monoclinic Cu<sub>2</sub>In<sub>2</sub>Te<sub>3</sub>I<sub>2</sub> (space group No. 5)
functional: r2SCAN+rVV10
calculated band gap: 1.06 eV

monoclinic ordered Mg<sub>0.5</sub>Zn<sub>0.5</sub>Br<sub>2</sub> (space group No. 14)
functional: hybrid DFT (HSE06)
calculated band gap: 4.76 eV